V4Ru4Rh5 (I4/m) by DFT (r2SCAN) => average Bader charge of V 1.17 e, average Bader charge of Ru -0.41 e, average Bader charge of Rh -0.61 e
Ni5InSi (P4/mmm) by DFT (r2SCAN) => average Bader charge of Ni -0.23 e, average Bader charge of In 0.52 e, average Bader charge of Si 0.62 e
Pd$_{4}$Zn$_{3}$Al$_{2}$ (No. 12) by DFT (r2SCAN) => average Bader charge of Pd -1.10 e, average Bader charge of Zn 0.29 e, average Bader charge of Al 1.76 e
La$_{2}$Pd$_{4}$Al$_{5}$ (No. 69) by DFT (r2SCAN) => average Bader charge of La 1.52 e, average Bader charge of Pd -2.08 e, average Bader charge of Al 1.05 e
Li$_{5}$AlS$_{4}$ (No. 11) by DFT (r2SCAN) => average Bader charge of Li 0.89 e, average Bader charge of Al 2.35 e, average Bader charge of S -1.70 e
K$_{6}$CdO$_{4}$ (No. 186) by DFT (r2SCAN) => average Bader charge of K 0.78 e, average Bader charge of Cd 1.00 e, average Bader charge of O -1.42 e
Nb$_{7}$Ru$_{6}$B$_{8}$ (No. 175) by DFT (r2SCAN) => average Bader charge of Nb 1.40 e, average Bader charge of Ru -0.58 e, average Bader charge of B -0.79 e
C$_{5}$H$_{5}$CoN$_{7}$O$_{2}$ (No. 14) by r²SCAN+rVV10 => average Bader charge of Co 1.38 e, average Bader charge of C 0.42 e, average Bader charge of O -0.97 e, average Bader charge of N -0.45 e, average Bader charge of H 0.32 e
TaWRh$_{6}$ (No. 123) by DFT (r2SCAN) => average Bader charge of Ta 1.59 e, average Bader charge of W 1.12 e, average Bader charge of Rh -0.45 e
Cs$_{3}$Ca$_{2}$Br$_{4}$Cl$_{3}$ (No. 71) by r²SCAN+rVV10 => average Bader charge of Cs 0.87 e, average Bader charge of Ca 1.57 e, average Bader charge of Br -0.81 e, average Bader charge of Cl -0.83 e
Mg$_{2}$IrB$_{6}$ (No. 55) by DFT (r2SCAN) => average Bader charge of Mg 1.71 e, average Bader charge of Ir -0.44 e, average Bader charge of B -0.50 e
CaFe$_{2}$In$_{9}$ (No. 191) by DFT (r2SCAN) => average Bader charge of Ca 1.42 e, average Bader charge of Fe -0.19 e, average Bader charge of In -0.12 e
Sr$_{4}$MgRu$_{3}$O$_{12}$ (No. 229) by DFT (r2SCAN) => average Bader charge of Sr 1.64 e, average Bader charge of Mg 1.76 e, average Bader charge of Ru 2.04 e, average Bader charge of O -1.20 e
Sr2CrOsO6 (R-3) by r²SCAN+U => average Bader charge of Sr 1.63 e, average Bader charge of Cr 1.93 e, average Bader charge of Os 2.30 e, average Bader charge of O -1.25 e
Ti$_{4}$NiZn$_{3}$ (No. 123) by DFT (r2SCAN) => average Bader charge of Ti 1.15 e, average Bader charge of Ni -1.38 e, average Bader charge of Zn -1.08 e
Sr2Mg4Ag3Zn (P-4m2) by DFT (r2SCAN) => average Bader charge of Sr 1.37 e, average Bader charge of Mg 1.28 e, average Bader charge of Ag -2.14 e, average Bader charge of Zn -1.44 e
Ca$_{2}$PbF$_{8}$ (No. 12) by DFT (r2SCAN) => average Bader charge of Ca 1.71 e, average Bader charge of Pb 2.54 e, average Bader charge of F -0.75 e
Y$_{4}$IrSe$_{2}$S (No. 74) by DFT (r2SCAN) => average Bader charge of Y 1.77 e, average Bader charge of Ir -2.48 e, average Bader charge of Se -1.49 e, average Bader charge of S -1.60 e
RbLiCoO$_{3}$ (No. 63) by r²SCAN+U => average Bader charge of Rb 0.83 e, average Bader charge of Li 0.91 e, average Bader charge of Co 1.63 e, average Bader charge of O -1.12 e
Mg$_{2}$ZrRh$_{4}$Ge (No. 123) by DFT (r2SCAN) => average Bader charge of Mg 1.59 e, average Bader charge of Zr 1.65 e, average Bader charge of Rh -1.25 e, average Bader charge of Ge 0.17 e
Sc$_{4}$MgNi$_{5}$ (No. 123) by DFT (r2SCAN) => average Bader charge of Sc 1.48 e, average Bader charge of Mg 1.55 e, average Bader charge of Ni -1.49 e
MgAl (No. 123) by DFT (r2SCAN) => average Bader charge of Mg 1.48 e, average Bader charge of Al -1.48 e
Hf4NiAs (I422) by DFT (r2SCAN) => average Bader charge of Hf 0.79 e, average Bader charge of Ni -1.42 e, average Bader charge of As -1.73 e
InSn$_{4}$Bi (No. 12) by DFT (r2SCAN) => average Bader charge of In 0.16 e, average Bader charge of Sn 0.00 e, average Bader charge of Bi -0.15 e